Simulation summary

* LaBaON (space group No. 160): r2SCAN meta-GGA K/G 4.88, longitudinal acoustic velocity 4.32 km s⁻¹, S-wave velocity VS 1.73 km s⁻¹, average sound speed v_avg 1.96 km s⁻¹, Debye temperature θD 216 K, κL,min 0.59 W m-1 K-1